Rb₂KNF₆ [Fm3̄m, cubic] by PET-MAD-S 1.6 (machine-learned potential) → formation energy per atom -1.72 eV/atom
Zr₂Ir₃CuSi₄ [P4̄m2, tetragonal], (001) biaxial strain, ε = +1% by DFT-r2SCAN → atomic volume 15.6 Å³/atom
Sc₂SbSe [R3̄m, rhombohedral] by DFT-HSE06 → density of states within about 0.2 eV of the Fermi energy 0.381 states/eV per atom, ⟨vF⟩ 6.128 10⁵ m/s
TaW₃Se₈ [P6̄m2, hexagonal] by GFN1-xTB (tight binding) (remark: without LO-TO splitting) → maximum zone-center phonon frequency (no LO-TO splitting) 308 1/cm
TiPt2Al [P4/mmm], -2% biaxial strain in the (001) plane by rev-vdW-DF2 → density of states within about 0.2 eV of the Fermi energy 0.584 states/eV per atom, ⟨vF⟩ 4.075 10⁵ m/s, average in-plane stress (tensile positive) -4.179 GPa
ScGeIO₆ [P312, trigonal] by HSE06+BSE (remark: doubtful: the cell's symmetry or starting geometry may have kept it from a lower structure) → median optical transition energy E_med 6.195 eV
Cd4Pd2GaAl [P-6m2], +2.4% biaxial strain in the (0001) plane, other dimensions held by SevenNet-l3i5 (machine-learned potential) → E(ε) − E(0) 13.60 meV per atom, average in-plane stress (tensile positive) 4.440 GPa
BaHfN2O8 [P-3m1] by DFT-HSE06 → electron effective mass 0.73 mₑ